Simulation summary

formula	method	first reactant's reacting Ta–I bond length [Å]	Mayer bond index for the Ta-I bond that reacts in the first reactant	Hirshfeld partial charge on the Ta atom of the first reactant [e]	length of the boron–hydrogen bond that reacts in the second reactant [Å]	Mayer bond order in reactant 2 of the B–H bond involved in the reaction	Hirshfeld (stockholder) charge of boron in the second reactant [e]
vapor-phase ligand metathesis of TaH3I2 with BH3 giving TaH4I and BH2I	ωB97X-D3(BJ)	2.59	1.25	0.38	1.20	0.98	0.18